Calculated properties

We ran HSE06 ΔSCF on a Si atom (bonded to 3 Si at 2.37 Å; 2.2 Å from the defect's centre; 3.3 Å into the Si from the interface) at a Si vacancy (charge -2; 2.1 Å into the Si from the interface) in a stack of Si(001)–SiO₂ interface subjected to a biaxial compression of 1.5% (remark: atoms' shifts narrowly missed their lab check; one small model of the interface; the frozen core made Si's shifts 12% too large in test molecules) and found that its ΔEB(Si 2p) relative to the same atom in the defect-free system is -1.56 eV.

We ran HSE06 ΔSCF on r²SCAN geometries on a Ga–Pt defect pair (Ga_Si–Pt_Si) in diamond cubic Si in Fd-3m, No. 227 (charge -1, atom: Si with 3 Si at 2.32 to 2.36 Å and 1 Pt at 2.33 Å, 2.3 Å from the defect) (remark: such values missed their lab check; the ground state's spin is unsure; one k-point can split like atoms by about 0.3 eV; the frozen core may make Si's shifts 10 to 20% too large) and found that its binding-energy shift of the Si 2p photoemission peak from its position in the defect-free material is -0.95 eV.

We ran PBEsol ΔSCF on HSE06 geometries on a Si atom (bonded to 3 C at 1.89 to 1.95 Å and 1 Si at 2.46 Å; 1.8 Å from the defect's centre; 6.7 Å into the 4H-SiC from the interface) at a C vacancy (charge -2; 6.9 Å into the 4H-SiC from the interface) in a stack of SiO2 on 4H-SiC(11-20) (remark: atoms' shifts narrowly missed their lab check; one small model of the interface; the frozen core made Si's shifts 12% too large in test molecules) and found that its ΔEB(Si 2p) relative to the same atom in the defect-free system is -1.55 eV, its Si 2p initial-state shift referenced to the same atom without the defect is -1.18 eV and its final-state (screening) contribution to the Si 2p binding energy shift relative to the same atom in the defect-free structure is -0.37 eV.

We ran PBEsol ΔSCF on r²SCAN geometries on a vanadium dopant on a Si site in 4H-SiC (4H polytype, charge +1, on the Si site with 4 C at 1.89 to 1.90 Å, atom: Si with 4 C at 1.87 to 1.91 Å, 3.1 Å from the defect) (remark: such values missed their lab check; the frozen core may make Si's shifts 10 to 20% too large) and found that its ΔEB(Si 2p) relative to the same site in the perfect lattice is 0.46 eV and its Si 2p XPS chemical shift vs. the mean of all silicon sites in the defect-free crystal is 0.44 eV.

We ran r²SCAN ΔSCF on HSE06 geometries on a Si atom (bonded to 4 O at 1.59 to 1.71 Å; 2.3 Å from the defect's centre; 1.5 Å into the amorphous SiO2 from the interface) at interstitial H (charge +1; 3.3 Å into the amorphous SiO2 from the interface) in a stack of monoclinic HfO2(001) on amorphous SiO2 (remark: atoms' shifts narrowly missed their lab check; one small model of the interface; the frozen core made Si's shifts 12% too large in test molecules) and found that its ΔEB(Si 2p) relative to the same atom in the defect-free system is 1.40 eV.

When a Si atom (bonded to 4 Si at 2.34 to 2.63 Å; 2.1 Å from the defect's centre; 3.5 Å into the Si0.75Ge0.25 from the interface) at a Ge vacancy (charge 0; 2.1 Å into the Si0.75Ge0.25 from the interface) in a stack of Si₀.₇₅Ge₀.₂₅(001)/SiO₂ heterostructure with the Si₀.₇₅Ge₀.₂₅ epitaxially strained to Si is calculated with r²SCAN ΔSCF on HSE06 geometries (remark: atoms' shifts narrowly missed their lab check; one small model of the interface; the alloy is an ordered stand-in; the frozen core made Si's shifts 12% too large in test molecules), the ΔEB(Si 2p) relative to the same atom in the defect-free system is -0.47 eV.

When a N–Si defect pair (N_O–Si_Al) in α-Al₂O₃ in R-3c, No. 167 (charge -2, atom: Si with 1 N at 1.69 Å and 2 O at 1.76 Å, part of the defect) is calculated with HSE06 ΔSCF on r²SCAN geometries (remark: such values missed their lab check; the frozen core may make Si's shifts 10 to 20% too large), the Si 2p binding energy minus that of silicon substituting for aluminum in charge state +1 is -4.80 eV.

We ran HSE06 ΔSCF on a Si atom (bonded to 3 O at 1.62 to 1.65 Å and 1 Si at 2.56 Å; 1.3 Å from the defect's centre; 1.7 Å into the amorphous SiO2 from the interface) at an O vacancy (charge 0; 2.2 Å into the amorphous SiO2 from the interface) in a stack of Si₀.₅Ge₀.₅(001)/SiO₂ heterostructure with the Si₀.₅Ge₀.₅ epitaxially strained to Si (remark: atoms' shifts narrowly missed their lab check; one small model of the interface; the alloy is an ordered stand-in; the frozen core made Si's shifts 12% too large in test molecules; includes this model's interface dipole) and found that its Si 2p XPS chemical shift relative to the average binding energy inside defect-free Si₀.₅Ge₀.₅ is 3.20 eV.

We ran r²SCAN ΔSCF on HSE06 geometries on a Si atom (bonded to 4 O at 1.60 to 1.74 Å; 2.9 Å from the defect's centre; 0.3 Å into the amorphous SiO2 from the interface) at an O vacancy (charge 0; 1.3 Å into the amorphous SiO2 from the interface) in a stack of a-SiO₂/β-Ga₂O₃(-201) (remark: atoms' shifts narrowly missed their lab check; one small model of the interface; the frozen core made Si's shifts 12% too large in test molecules) and found that its Si 2p binding energy shift relative to the average inside the defect-free amorphous SiO₂ is 0.30 eV.

We ran HSE06 ΔSCF on a Si atom (bonded to 4 O at 1.61 to 1.64 Å; 6.1 Å from the defect's centre; 1.1 Å into the amorphous SiO2 from the interface) at an O vacancy with added H (charge +3; 0.6 Å into the amorphous InGaZnO4 from the interface) in a stack of amorphous SiO2 on amorphous InGaZnO4 (model 2) (remark: atoms' shifts narrowly missed their lab check; one small model of the interface; includes a wider rearrangement of the stack; atoms move off their sites; the passivant doesn't stay bonded at the defect; the frozen core made Si's shifts 12% too large in test molecules) and found that its ΔEB(Si 2p) relative to the same atom in the defect-free system is 0.94 eV.

We ran PBEsol ΔSCF on r²SCAN geometries on a Mg–Si defect pair (Mg_Al–Si_Al) in wurtzite AlN in P6₃mc, No. 186 (charge 0, atom: Si with 4 N at 1.73 to 1.79 Å, part of the defect) (remark: such values missed their lab check; the frozen core may make Si's shifts 10 to 20% too large) and found that its Si 2p binding energy minus that of silicon substituting for aluminum in charge state +1 is -0.62 eV.

When a Si atom (bonded to 2 O at 1.63 to 1.70 Å and 2 N at 1.64 to 1.76 Å; bonded to the added N; 2.1 Å into the amorphous SiO2 from the electrode's outer plane) at N on O's site (1.9 Å into the amorphous SiO2 from the electrode's outer plane) in a stack of amorphous SiO₂ capacitor with TiN(001) electrodes and 1.7 excess O atoms per nm² is calculated with LAK ΔSCF on r²SCAN geometries (remark: atoms' shifts narrowly missed their lab check; one small model of the interface; the shift's zero is unsure by a few tenths of an eV; the frozen core made Si's shifts 12% too large in test molecules), the Si 2p core-level shift relative to the mean binding energy 3 to 5.5 Å from the metal in defect-free amorphous SiO₂ is -1.60 eV.

When a Si atom (bonded to 2 N at 1.81 to 1.84 Å and 2 Si at 2.25 to 2.31 Å; 1.1 Å from the defect's centre; 3.7 Å into the amorphous Si3N4 from the interface at the N face (000-1) of Al0.25Ga0.75N) at an N vacancy (charge 0; spin moment 1 μB; 3.7 Å into the amorphous Si3N4 from the interface at the N face (000-1) of Al0.25Ga0.75N) in a stack of Si₃N₄/Al₀.₂₅Ga₀.₇₅N (polar faces) is calculated with r²SCAN ΔSCF on HSE06 geometries (remark: atoms' shifts narrowly missed their lab check; one small model of the interface; the mean of any spin-split line; the carrier is trapped on other atoms nearby; the frozen core made Si's shifts 12% too large in test molecules), the ΔEB(Si 2p) relative to the same atom in the defect-free system is -1.52 eV.

We ran PBEsol ΔSCF on HSE06 geometries on a Si atom (bonded to 4 O at 1.60 to 1.61 Å; 1.3 Å into the amorphous SiO2 from the interface) in a stack of SiO2 on diamond(111) (remark: atoms' shifts narrowly missed their lab check; one small model of the interface; the frozen core made Si's shifts 12% too large in test molecules) and found that its silicon 2p binding energy minus its average over the interior of the amorphous SiO₂ layer is -1.58 eV, its initial-state contribution to the Si 2p core-level shift relative to the mean line inside the amorphous SiO₂ is -1.23 eV and its final-state term of ΔEB(Si 2p) relative to the mean line inside the a-SiO₂ is -0.35 eV.

When a Si atom (bonded to 1 H at 1.48 Å, 1 N at 1.80 Å and 2 Si at 2.41 to 2.47 Å; bonded to the added H; 0.5 Å into the Si from the interface) at interstitial H (charge -1; 1.0 Å into the Si from the interface) in a stack of Si₃N₄ on (001)-oriented Si is calculated with HSE06 ΔSCF (remark: atoms' shifts narrowly missed their lab check; one small model of the interface; the frozen core made Si's shifts 12% too large in test molecules), the Si 2p core-level shift relative to the mean binding energy inside defect-free Si is 0.12 eV.

We ran PBEsol ΔSCF on HSE06 geometries on a Si atom (bonded to 1 O at 1.66 Å and 3 Si at 2.41 to 2.47 Å; 1.4 Å from the defect's centre; 0.6 Å into the Si from the interface) at an O vacancy (charge 0; 0.1 Å into the Si from the interface) in a stack of Si2N2O on Si(001) (remark: atoms' shifts narrowly missed their lab check; one small model of the interface; the frozen core made Si's shifts 12% too large in test molecules) and found that its Si 2p core-level shift relative to the mean binding energy inside defect-free Si is 1.39 eV, its initial-state (IS) core-level shift ΔEIS of Si 2p, with the mean binding energy inside the defect-free silicon taken as zero is 1.05 eV and its final-state contribution to the Si 2p core-level shift relative to the mean line inside defect-free Si is 0.34 eV.

We ran r²SCAN ΔSCF on HSE06 geometries on a Si atom (bonded to 4 Si at 2.35 to 2.62 Å; 2.1 Å from the defect's centre; 0.7 Å into the Si from the interface) at a Si vacancy (charge -2; 2.0 Å into the Si from the interface) in a stack of pseudomorphic Si₀.₅Ge₀.₅/Si(001) (remark: atoms' shifts narrowly missed their lab check; one small model of the interface; the frozen core made Si's shifts 12% too large in test molecules; includes this model's interface dipole) and found that its Si 2p XPS chemical shift relative to the average binding energy inside defect-free Si₀.₅Ge₀.₅ is -0.83 eV.

When a Si atom (bonded to 2 O at 1.60 to 1.61 Å, 1 N at 1.84 Å and 1 Si at 2.48 Å; 1.5 Å from the defect's centre; 0.9 Å into the amorphous SiO2 from the interface) at an O vacancy (charge 0; 1.4 Å into the amorphous SiO2 from the interface) in a stack of SiO₂/GaN(1-100) is calculated with r²SCAN ΔSCF on HSE06 geometries (remark: atoms' shifts narrowly missed their lab check; one small model of the interface; the frozen core made Si's shifts 12% too large in test molecules), the ΔEB(Si 2p) relative to the same atom in the defect-free system is -0.67 eV.

When a Si atom (bonded to 4 N at 1.66 to 1.85 Å; 2.8 Å from the defect's centre; 4.5 Å into the amorphous Si3N4 from the other interface) at a Si dangling bond (backed by three N) with Sb in place of the Si (charge +1; spin moment 1 μB; 6.7 Å into the amorphous Si3N4 from the interface) in a stack of SiO₂/Si₃N₄ stack is calculated with r²SCAN ΔSCF on HSE06 geometries (remark: atoms' shifts narrowly missed their lab check; one small model of the interface; the mean of any spin-split line; the frozen core made Si's shifts 12% too large in test molecules), the ΔEB(Si 2p) relative to the same atom in the defect-free system is 0.33 eV.

We ran HSE06 ΔSCF on a Si atom (bonded to 1 H at 1.50 Å, 2 O at 1.63 to 1.65 Å and 1 Si at 2.41 Å; bonded to the added H; 0.4 Å into the amorphous SiO2 from the Si/SiO2 interface at the channel's upper face) at interstitial H (charge -1; 1.4 Å into the amorphous SiO2 from the Si/SiO2 interface at the channel's upper face) in a stack of HfO₂/SiO₂ (IL)/Si(001) (remark: atoms' shifts narrowly missed their lab check; one small model of the interface; the frozen core made Si's shifts 12% too large in test molecules) and found that its ΔEB(Si 2p) relative to the same atom in the defect-free system is -0.35 eV.

We ran r²SCAN ΔSCF on a Si–H defect pair (Si_Al–Hᵢ) in rhombohedral AlLaO₃ (charge 0, atom: Si with 6 O at 1.72 to 1.84 Å, part of the defect) (remark: such values missed their lab check; the frozen core may make Si's shifts 10 to 20% too large) and found that its Si 2p binding energy minus that of silicon substituting for aluminum in charge state +1 is -0.36 eV, its Si 2p initial-state CLS vs. Si_Al (q = +1) is -0.36 eV and its Si 2p XPS shift due to final-state effects (referenced to silicon substituting for aluminum in the +1 charge state) is 0.00 eV.

We ran HSE06 ΔSCF on a Si atom (bonded to 4 O at 1.60 to 1.63 Å; 5.5 Å into the amorphous SiO2 from the interface) in a stack of amorphous SiO2 on rutile SnO2(101) (remark: atoms' shifts narrowly missed their lab check; one small model of the interface; the frozen core made Si's shifts 12% too large in test molecules) and found that its silicon 2p binding energy minus its average over the interior of the amorphous SiO₂ layer is 0.09 eV.

When a Si atom (bonded to 3 O at 1.60 to 1.63 Å and 1 Si at 2.38 Å; 1.4 Å from the defect's centre; 4.9 Å into the amorphous SiO2 from the interface) at an O vacancy (charge 0; 5.7 Å into the amorphous SiO2 from the interface) in a stack of layer of (100)-oriented o-Hf₀.₅Zr₀.₅O₂ with an amorphous SiO₂ underlayer is calculated with r²SCAN ΔSCF on HSE06 geometries (remark: atoms' shifts narrowly missed their lab check; one small model of the interface; the alloy is an ordered stand-in; the frozen core made Si's shifts 12% too large in test molecules), the Si 2p binding energy shift relative to the average inside the defect-free amorphous SiO₂ is -1.03 eV.

When a Si atom (bonded to 3 N at 1.77 to 1.85 Å; 0.0 Å from the defect's centre; 5.2 Å into the amorphous Si3N4 from the interface at the N face (000-1) of GaN) at a Si dangling bond (backed by three N) (charge -1; 5.2 Å into the amorphous Si3N4 from the interface at the N face (000-1) of GaN) in a stack of Si₃N₄/GaN (polar faces) is calculated with HSE06 ΔSCF (remark: atoms' shifts narrowly missed their lab check; one small model of the interface; the frozen core made Si's shifts 12% too large in test molecules), the ΔEB(Si 2p) relative to the same atom in the defect-free system is -1.85 eV.

We ran r²SCAN ΔSCF on HSE06 geometries on a Si atom (bonded to 1 O at 1.68 Å and 2 Si at 2.41 Å; 2.2 Å from the defect's centre; 0.2 Å into the Si from the interface) at an O vacancy with added 2 H (charge +2; 1.4 Å into the amorphous HfO2 from the interface) in a stack of HfO2 on Si(001) (remark: atoms' shifts narrowly missed their lab check; one small model of the interface; the passivant doesn't stay bonded at the defect; the frozen core made Si's shifts 12% too large in test molecules) and found that its ΔEB(Si 2p) relative to the same atom in the defect-free system is -0.55 eV.

When a Si atom (bonded to 1 H at 1.49 Å, 2 Si at 2.35 Å and 1 Ge at 2.40 Å; bonded to the added H; 1.5 Å into the Si0.75Ge0.25 from the Si0.75Ge0.25/SiO2 interface at the channel's upper face) at a Si vacancy with added H (charge -1; 2.6 Å into the Si0.75Ge0.25 from the Si0.75Ge0.25/SiO2 interface at the channel's upper face) in a stack of HfO₂/SiO₂/Si₀.₇₅Ge₀.₂₅(001) (channel strained to Si) is calculated with r²SCAN ΔSCF on HSE06 geometries (remark: atoms' shifts narrowly missed their lab check; one small model of the interface; the alloy is an ordered stand-in; the frozen core made Si's shifts 12% too large in test molecules), the Si 2p XPS chemical shift relative to the average binding energy inside defect-free Si₀.₇₅Ge₀.₂₅ is -0.36 eV.

We ran PBEsol ΔSCF on HSE06 geometries on a Si atom (bonded to 1 H at 1.79 Å and 4 C at 1.90 to 1.95 Å; bonded to the added H; 5.8 Å into the 4H-SiC from the interface at the Si face (0001) of 4H-SiC) at interstitial H (charge -1; 5.2 Å into the 4H-SiC from the interface at the Si face (0001) of 4H-SiC) in a stack of Al₂O₃-covered 4H-SiC(0001) (remark: atoms' shifts narrowly missed their lab check; one small model of the interface; the frozen core made Si's shifts 12% too large in test molecules) and found that its Si 2p core-level shift relative to the mean binding energy inside defect-free 4H-SiC is -0.49 eV, its initial-state contribution to the Si 2p core-level shift relative to the mean line position inside defect-free 4H-SiC is -0.42 eV and its final-state contribution to the Si 2p core-level shift relative to the mean line inside defect-free 4H-SiC is -0.07 eV.

When a Si–H defect pair (Si_B–Hᵢ) in cubic BAs (charge 0, atom: Si with 1 H at 1.52 Å and 4 As at 2.27 to 2.43 Å, part of the defect) is calculated with PBEsol ΔSCF on r²SCAN geometries (remark: such values missed their lab check; one k-point can split like atoms by about 0.3 eV; the frozen core may make Si's shifts 10 to 20% too large), the Si 2p binding energy minus that of silicon substituting for boron in charge state +1 is -1.00 eV.

When a Si atom (bonded to 3 O at 1.64 to 1.70 Å and 1 N at 1.74 Å; bonded to the added N; 3.0 Å into the amorphous SiO2 from the electrode's outer plane) at N on O's site (1.5 Å outside the electrode's outer plane) in a stack of amorphous SiO2 between Mo(110) electrodes with 1.8 more O per nm² is calculated with LAK ΔSCF on r²SCAN geometries (remark: atoms' shifts narrowly missed their lab check; one small model of the interface; the stack has a lower, rebuilt form; the shift's zero is unsure by a few tenths of an eV; the frozen core made Si's shifts 12% too large in test molecules), the Si 2p core-level shift relative to the mean binding energy 3 to 5.5 Å from the metal in defect-free amorphous SiO₂ is -1.16 eV.

When a Ge–Si defect pair (Ge_Y–Si_Y) in cubic Y₂O₃ in Ia-3, No. 206 (charge 0, on the Y site with 6 O at 2.25 to 2.33 Å and the Y site with 6 O at 2.28 Å, atom: Si with 4 O at 1.65 to 1.69 Å, part of the defect) is calculated with HSE06 ΔSCF on r²SCAN geometries (remark: such values missed their lab check; the frozen core may make Si's shifts 10 to 20% too large), the Si 2p binding energy minus that of silicon substituting for yttrium in charge state +1 is -0.46 eV.

When a La–P defect pair (La_Zr–P_Si) in tetragonal ZrSiO₄ in I4₁/amd, No. 141 (charge -2, atom: Si with 4 O at 1.67 to 1.71 Å and 1 P at 2.30 Å, 2.3 Å from the defect) is calculated with r²SCAN ΔSCF (remark: such values missed their lab check; the frozen core may make Si's shifts 10 to 20% too large), the binding-energy shift of the Si 2p photoemission peak from its position in the defect-free material is -0.72 eV, the Si 2p initial-state CLS vs. defect-free bulk is -0.40 eV and the final-state term of the Si 2p CLS (referenced to the defect-free bulk) is -0.32 eV.

We ran r²SCAN ΔSCF on HSE06 geometries on a Si atom (bonded to 1 H at 1.47 Å, 1 N at 1.71 Å and 2 Si at 2.33 to 2.35 Å; bonded to the added H; 1.2 Å into the Si from the interface) at interstitial H (charge -1; 0.1 Å into the amorphous Si4O5N2 from the interface) in a stack of Si₄O₅N₂ on (001)-oriented Si (remark: atoms' shifts narrowly missed their lab check; one small model of the interface; the frozen core made Si's shifts 12% too large in test molecules) and found that its ΔEB(Si 2p) relative to the same atom in the defect-free system is -1.34 eV.